Computed values

According to LAK on r²SCAN geometries, an O atom (neighbours Zn at 1.94 Å (which has 3 O), Zn at 1.98 Å (4 O), Zn at 2.01 Å (3 O), Zn at 2.04 Å (5 O); 2.34 Å from the defect) at an O vacancy (charge +1; the missing O was bonded to 1 In, 1 Ga and 2 Zn; nearest metals Zn at 1.6 Å, Ga at 1.9 Å, Zn at 2.3 Å, In at 3.0 Å and Ga at 3.2 Å) in InGaZnO₄ with an amorphous structure (remark: not checked against measurements; a learned potential made the glass; the structure isn't a minimum in HSE06; this form is never the stable one in HSE06) has a one-third of the trace of the ¹⁷O hyperfine tensor of -72.5 MHz, a ¹⁷O hyperfine coupling Axx (smallest-magnitude principal value) of -63.9 MHz, a principal value of A(¹⁷O) with the second-largest magnitude of -64.0 MHz and a largest-magnitude principal value of the ¹⁷O hyperfine tensor of -89.7 MHz.